rev-vdW-DF2 gives Cu substituting for Al at the coincidence interface of Al3Sc(111) with two sheets of graphene (one solute atom per 0.87 nm², matched at 3:16 surface cells, rotated by 30°, graphene strained by 1.8% and 1.8%) (remark: not checked against measurements; an idealized interface, with no sites tried inside the graphene) a segregation energy from a substitutional site in bulk Al3Sc (negative if bound) (most stable site) of 0.46 eV.
r²SCAN predicts that W substituting for Sc at the coincidence interface of Al3Sc(111) with Ti(0001) (substituting for Sc 1.3 Å from the interface plane, one solute atom per 0.87 nm², matched at 1:4 surface cells, rotated by 0°, Ti strained by -1.6% and -1.6%) (remark: not checked against measurements; an idealized interface, with no sites tried inside the Ti) has a segregation energy from a substitutional site in bulk Al3Sc (negative if bound) of -1.19 eV.
GGA-PBEsol gives P substituting for Sc at the coincidence interface of Al3Sc(111) with N-terminated TiN(111) (one solute atom per 0.87 nm², matched at 1:4 surface cells, rotated by 0°, TiN strained by -3.4% and -3.4%) (remark: not checked against measurements; an idealized interface, with no sites tried inside the TiN) a segregation energy from a substitutional site in bulk Al3Sc (negative if bound) (most stable site) of -0.77 eV.
r²SCAN predicts that Ru substituting for Al at the coincidence interface of Al3Sc(111) with Ru(0001) (one solute atom per 0.87 nm², matched at 3:13 surface cells, rotated by 16.1°, Ru strained by 2.7% and 2.7%) (remark: not checked against measurements; an idealized interface, with no sites tried inside the Ru) has a segregation energy from a substitutional site in bulk Al3Sc (negative if bound) (most stable site) of 0.05 eV.
GGA-PBEsol gives interfacial Cu replacing Sc in the CSL-matched Al3Sc/3C-SiC (111)/(111) interface with Si-terminated 3C-SiC (A = 1.16 nm² per solute, coincidence lattice of 4:13 surface meshes, azimuthal rotation 13.9°, SiC strained by 4.1% and 4.1%) (remark: not checked against measurements; an idealized interface, with no sites tried inside the SiC) a segregation energy from a substitutional site in bulk Al3Sc (negative if bound) (most stable site) of -1.44 eV.